First-principles data

r²SCAN on HSE06 geometries predicts that the Ga_P defect in zinc-blende GaP (F4̄3m) (charge 0, spin 1, about C3v symmetry, nucleus: P with 4 Ga at 2.36 to 2.37 Å, 3.86 Å from the atom with the most spin, mean of 6 alike) (remark: the ground state is unsure) has a spin density integrated over the atom's Voronoi cell of 0.066 electrons.
HISS predicts that the (Zr_Hf–Zr_Hf) defect complex in monoclinic HfO₂ (P2₁/c) (total magnetic moment 0 μB for q = 0 and 1 μB for q = -1) (remark: such values missed their lab check) has a Franck–Condon relaxation energy in charge state 0 after a vertical transition from charge state -1 of 1.01 eV, an electron–phonon coupling strength (Huang–Rhys factor) in charge state 0, from the geometry of charge state -1 of 22, an effective phonon energy at charge 0, 0/-1 configuration coordinate of 39 meV and an effective phonon energy at charge -1, 0/-1 configuration coordinate of 36 meV.